DFT results

HgZn3S2Se2 (No. 8) was studied in Stillinger-Weber (force field), where its G_VRH equals 31.06 GPa, its Hill-averaged Young's modulus equals 82.27 GPa, its Poisson's ratio from the Hill-averaged bulk and shear moduli equals 0.325, its longitudinal sound velocity v_l (polycrystalline) equals 4.589 km s⁻¹, its v_t (polycrystal) equals 2.339 km s⁻¹ and its Debye characteristic temperature from elastic data equals 275.9 K. AlSb was studied in PW91, where its G_VRH equals 29.36 GPa, its Hill-averaged Young's modulus equals 73.73 GPa and its E − E_WZ equals -6.92 meV per atom. Measurements on AlSb (F-43m) find a shear modulus of 31.1 GPa (zincblende, isotropic polycrystal average) and a Young's modulus of 79.4 GPa (zincblende, isotropic polycrystal average). Sn3Ge8C (No. 6) was studied in GFN1-xTB (tight binding), where its G_VRH equals 20.19 GPa, its Hill-averaged Young's modulus equals 55.43 GPa, its Poisson's ratio from the Hill-averaged bulk and shear moduli equals 0.373, its empirical Vickers hardness estimate equals 3.049 GPa, its longitudinal sound velocity v_l (polycrystalline) equals 4.163 km s⁻¹ and its v_t (polycrystal) equals 1.876 km s⁻¹. In2Cu2CoNi (No. 187) was studied in PET-OMat-S (machine-learned potential), where its G_VRH equals 14.34 GPa, its Hill-averaged Young's modulus equals 41.35 GPa, its stiffness matrix element C11 equals 155.4 GPa, its stiffness matrix element C12 equals 152.2 GPa, its stiffness matrix element C13 equals 47.82 GPa and its stiffness matrix element C33 equals 251.3 GPa. Within SevenNet-l3i5 (machine-learned potential), WVO5 (No. 9) is found to have a G_VRH of 60.30 GPa, a Hill-averaged Young's modulus of 148.8 GPa, a Poisson's ratio from the Hill-averaged bulk and shear moduli of 0.234, a longitudinal sound velocity v_l (polycrystalline) of 5.223 km s⁻¹, a v_t (polycrystal) of 3.080 km s⁻¹ and a Debye characteristic temperature from elastic data of 447.0 K. Cd3Mg3S5Se (Pmm2) was studied in SevenNet-0 (machine-learned potential), where its G_VRH equals 28.34 GPa, its Hill-averaged Young's modulus equals 74.78 GPa, its Poisson's ratio from the Hill-averaged bulk and shear moduli equals 0.319, its longitudinal sound velocity v_l (polycrystalline) equals 4.869 km s⁻¹, its v_t (polycrystal) equals 2.509 km s⁻¹ and its Debye characteristic temperature from elastic data equals 308.3 K. Within SevenNet-0 (machine-learned potential), Ta8C5 (No. 166) is found to have a G_VRH of 93.67 GPa, a Hill-averaged Young's modulus of 252.5 GPa, a stiffness matrix element C11 of 398.3 GPa, a stiffness matrix element C12 of 200.1 GPa, a stiffness matrix element C13 of 223.9 GPa and a stiffness matrix element C33 of 402.1 GPa. Within MACE-MPA-0 (machine-learned potential), Ti2NbSr3O9 (No. 123) is found to have a G_VRH of 96.24 GPa, a Hill-averaged Young's modulus of 243.4 GPa, a stiffness matrix element C11 of 327.1 GPa, a stiffness matrix element C12 of 96.70 GPa, a stiffness matrix element C13 of 97.14 GPa and a stiffness matrix element C33 of 313.2 GPa.